{"compound": "Ag2La3Ni", "space_group": "P4/mmm", "method": "MACE-MPA-0 (machine-learned potential)", "formation energy per atom [eV per atom]": -0.3}
{"compound": "GaInYZr", "space_group": "F-43m", "method": "DFT (r2SCAN)", "formation energy per atom [eV per atom]": -0.4}
{"compound": "SSc2", "space_group": "P4/nmm", "method": "MACE-MPA-0 (machine-learned potential)", "formation energy per atom [eV per atom]": -1.2}
{"compound": "Se4SnZn2", "space_group": "I-42m", "method": "DFT (LDA)", "formation energy per atom [eV per atom]": -0.5}